Computed values

compound & case & theory & remark & result \\
\hline
Ru_Si substitutional defect at the Σ9 (221)/[1-10] symmetric tilt GB in fluorite CoSi2 & 2.36 solute atoms/nm² & r2SCAN meta-GGA & - & shortest Ru-Si distance 2.42 Å; shortest Ru-Co distance 2.61 Å; Bader charge of the Ru solute -0.58 e; expansion normal to the boundary, relative to the clean one -0.10 Å \\
an O vacancy near the interface of amorphous Al2O3 on β-Ga2O3(-201) & 1.0 Å into the amorphous Al2O3 from interface 2, total charge 0, reaction: the O vacancy + H2 → 2 H on its cations & r2SCAN meta-GGA & one path at one site in one model; not checked against measurements & forward barrier 0.92 eV; reverse barrier 2.80 eV; reaction energy (final less initial state) -1.87 eV \\
uncovered (111) face of gold & band of the skeletal bend at N bonded to two Au and two C (mixed with the antisymmetric Au-N stretch of N bonded to two Au and two C; the lower in wavenumber of 2 such; one mode per cell) at the reacting site after the step SiMe3(NMe2) → SiMe3* + NMe2*, simulation cell of 1.2 nm² & rev-vdW-DF2 & not checked against measurements; the real surface's full reconstruction is left out; the product may have lower forms & infrared intensity (per cell, field normal to the surface) 0.1 km/mol \\
Zn(CH2N5)2(H2O)4(aq) = Zn(CH2N5)2(OH)(H2O)⁻ + 2 H2O + H⁺ & ligand, in any protonation state: 5-aminotetrazolate & ωB97M-V/SMD//B3LYP-D4 with 12 explicit outer waters & this method missed its lab check; the method's mean absolute error on like measurements is 1.6 log units & pKa at 25 °C 8.9; standard Gibbs energy of reaction at 25 °C 50.9 kJ/mol \\